ZnMg2O3 in Cmmm, Cd_Mg (site 1 of 3), on 1 of 16 sublattice sites
functional: PBEsol
calculated widest gap near the Fermi level: 1.973 eV
calculated gap between filled and empty levels: 1.973 eV

ZrS, (100) film, about 9 Å thick, with O for the outermost S
functional: HSE06
calculated band gap: 0.00 eV

ZrSe2I2 in C2/m, free-standing 2D crystal, 2-layer
functional: HSE06+D3
electron affinity: 4.21 eV

Al3In2As4Sb in I-4m2, Te_As (site 2 of 2), on 1 of 12 sublattice sites
functional: LDA
remark: doubtful: it includes the strain energy of another functional's geometry
substitution energy: 0.90 eV